cubic ordered PbTe0.25S0.75 (Pm-3m) was studied in GGA-PBEsol (remark: doubtful: the cell and its end members may not have kept one structure), where its mixing energy relative to PbS and PbTe in the Fm-3m structure equals 75.97 meV/atom.